DFT results

P21/c monoclinic HfO₂ with cation-site Sc (6.25%) and anion-site H (3.12%), stress-free, Hf₃₀Sc₂O₆₂H₂ SQS supercell, one configuration
functional: r²SCAN+rVV10
ECN(H): 2.9
mean bond length around H: 2.125 Å